compound  case  method  remark  longest edge of the pseudocubic cell [Å]
HfO2 in the tetragonal P42/nmc phase with 12.5% titanium substitution on the cation sublattice  epitaxial constraint: polar phase (111), biaxial strain -2%, orientation of lowest energy for this phase, 1 SQS, Hf28Ti4O64  DFT-LDA  not checked against measurements; the tetragonal cell is distorted, and is tetragonal only on average  5.118